Computed values

Crystal	Symmetry	System	Method	Remark	Result	observed
Ga3PAs2	P3m1	-	WC	-	harmonic mean of the directional hole effective masses 0.103 m₀	-
ZnHfO3	R3c	-	SCAN	doubtful	harmonic mean of the directional hole effective masses 2.861 m₀	-
orthorhombic BrF3	Cmc2_1, No. 36	+0.5% biaxial strain in the (001) plane	vdW-DF-C09	doubtful: it relaxed to a cell whose proportions differ from the given one's by over 8%	harmonic mean of the directional hole effective masses 1.626 m₀; strain energy per atom 0.063 meV/atom; mean in-plane stress σ_∥ (positive = tensile) 0.125 GPa	-
WMoS4	P-6m2	+3% biaxial strain in the (0001) plane	optB88-vdW	-	harmonic mean of the directional hole effective masses 0.575 m₀	-
Pb2F2ClBr	P4mm	+3% uniaxial strain along [100], other dimensions held	optB86b-vdW	-	harmonic mean of the directional hole effective masses 1.326 m₀	-
AgNO2	Imm2	-1.2% uniaxial strain along [100]	LDA	-	harmonic mean of the directional hole effective masses 1.262 m₀; strain energy per atom 0.143 meV/atom; σ (uniaxial, tension positive) -0.340 GPa	-
rhombohedral GeMg2O6Si	R3, No. 146	+0.5% biaxial strain in the (0001) plane	PBEsol	-	harmonic mean of the directional hole effective masses 2.354 m₀; strain energy per atom 0.672 meV/atom; mean in-plane stress σ_∥ (positive = tensile) 2.520 GPa	-
corundum (Al2O3)	-	-	RPBE	-	harmonic mean of the directional hole effective masses 1.234 m₀	-
Ge2CO2	I-4m2	-	LDA	-	harmonic mean of the directional hole effective masses 0.651 m₀; G_VRH 60.63 GPa; aggregate Young's modulus Y (VRH) 144.9 GPa; elastic stiffness constant C11 360.4 GPa; elastic stiffness constant C12 5.61 GPa	-
rhombohedral CaMnO3	R-3, No. 148	-	PBEsol	-	harmonic mean of the directional hole effective masses 3.573 m₀; maximum site-projected spin moment 2.623 μ_B	CaMnO3 (orthorhombic perovskite, Pnma): ordered moment = 2.75 μB (for Mn)
monoclinic ordered Ge0.25Si0.75O2	P2/m, No. 10	-	LDA	-	harmonic mean of the directional hole effective masses 1.268 m₀	-
Ga2BP3	P3m1	-	LDA	-	harmonic mean of the directional hole effective masses 0.238 m₀	-
cubic AsNiSc	F-43m, No. 216	-	LDA	-	harmonic mean of the directional hole effective masses 0.320 m₀; G_VRH 79.87 GPa; aggregate Young's modulus Y (VRH) 201.5 GPa; elastic stiffness constant C11 240.4 GPa; elastic stiffness constant C12 90.70 GPa	-
monoclinic ordered Sc0.5In0.5N	Cm, No. 8	-3.6% uniaxial strain along [100]	PBE	-	harmonic mean of the directional hole effective masses 0.930 m₀	-
orthorhombic ordered Mg0.4Zn0.6O	Imm2, No. 44	-	optB88-vdW	-	harmonic mean of the directional hole effective masses 1.232 m₀	-
orthorhombic GeO8SiZr2	Cmmm, No. 65	-	PBE	-	harmonic mean of the directional hole effective masses 1.785 m₀	-